F-terminated α-Al2O3(0001) (15.3 F/nm²), reaction Al(OiPr)3* → Al vacancy + Al(OiPr)3(g) at a top Al atom (originally bonded to 3 O and 3 F), 1.37 nm² cell by RPBE//r2SCAN+rVV10 (remark: not checked against measurements; a state may be metastable) -> desorption energy of the volatile etch product -1.11 eV
LaCl3(10-10), reaction La(SMe2)* + 3 Cl* → La vacancy + LaCl3(SMe2)(g) at a top La atom (originally bonded to 8 Cl), 1.96 nm² cell by r2SCAN+rVV10 (remark: not checked against measurements) -> desorption energy of the volatile etch product 4.84 eV